Computed values

compound	symmetry	case	experiment	method	remark	result
Ga2AlBN2P2	Pm	-	-	r2SCAN meta-GGA	-	enthalpy of formation -0.48 eV per atom
(101)-oriented LaCuSbO surface	P4/nmm	7.6 Å thin film	-	revPBE	-	workfunction 2.21 eV
orthorhombic MgSiN$_{2}$	-	neutral Si vacancy, periodic cell with 32 atoms	undoped MgSiN2 (Pna21): band gap 5.6 eV (X-ray emission and absorption)	DFT (PBEsol)	doubtful: the moment doesn't fit the electron count, so bands are partly filled on this k-mesh	theoretical largest gap near E$_{F}$ 3.177 eV; theoretical highest occupied to lowest unoccupied eigenvalue gap 0.000 eV
low cristobalite (SiO$_{2}$)	-	-	SiO2 (amorphous): band gap 8.9 eV (approximate)	DFT-LDA	-	theoretical bandgap energy 6.97 eV
cesium palladium iodide (Cs₂PdI₆)	I4/mmm	(100) face, 9.2 Å slab	-	HSE06@PBE	-	theoretical bandgap energy 1.77 eV
(11-20)-oriented GaAlAsBi surface	R3m	4.3 Å thin film	-	DFT-LDA	doubtful: it includes the strain energy of another functional's geometry	surface formation energy 0.47 J m-2
Ni$_{5}$Al$_{3}$	Cmmm	Cu substituting for Ni (next to 6 Al and 7 Ni), 20% Cu doping, -2% biaxial strain in the (001) plane ({110} in the parent tetragonal cell)	-	DFT (PBEsol)	-	mean density of states in a window of roughly ±0.4 eV centred on E$_{F}$ 0.473 states/eV per atom
HfMoN2	P-6m2	-	-	PET-OMat-S (machine-learned potential)	-	V/N 10.7 A^3/atom
(001)-oriented PtPdGeSi surface	P2$_{1}$/m	18.2 Å thin film	-	DFT (PBEsol)	-	mean density of states in a window of roughly ±0.2 eV centred on E$_{F}$ 0.285 states/eV per atom
(11-20)-oriented B$_{2}$NP surface	R3m	8.7 Å thin film	-	DFT (PBEsol)	-	ionisation energy 4.82 eV
TaNbAsP	Pc	-	-	r2SCAN meta-GGA	-	enthalpy of formation -0.87 eV per atom
Sb2S3	C2/m	sheet, 2 layers	-	PBE+D3(BJ)	-	ionisation energy 5.85 eV
ScVSi2	Pmn21	(100) surface, 3.6 Å film	-	PET-MAD-S 1.6+D3(BJ) (machine-learned potential)	-	surface formation energy 2.07 J m-2
Ga$_{4}$As$_{3}$Sb	R3m	-	-	DFT (PBE)	-	length of lattice vector a 4.163 Å; cell length c 40.75 Å
TaWAs$_{4}$	Cm	neutral As vacancy (next to 3 As, 2 Ta and 3 W), periodic cell with 36 atoms	-	DFT-LDA	-	mean density of states in a window of roughly ±0.4 eV centred on E$_{F}$ 0.365 states/eV per atom
Mg$_{3}$Zn$_{3}$Al$_{4}$N$_{8}$	C2	-	-	PET-OMAD-S+D3(BJ) (machine-learned potential)	-	enthalpy of formation -0.85 eV per atom